Simulation summary

| Crystal | Case | Method | Remark | ⁶⁹Ga A-tensor eigenvalue of least magnitude [MHz] | Intermediate-magnitude principal value of the ⁶⁹Ga hyperfine tensor [MHz] | ⁶⁹Ga principal hyperfine coupling constant (largest in magnitude) [MHz] |
|---|---|---|---|---|---|---|
| GaN | Os-for-Ga substitution (OsGa), charge +3, spin 1, about C3v symmetry, nucleus: Ga with 4 N at 1.91 to 2.09 Å, 3.24 Å from the atom with the most spin, mean of 3 alike | HSE | the isotropic part lacks core polarization | 15.8 | 15.9 | 27.9 |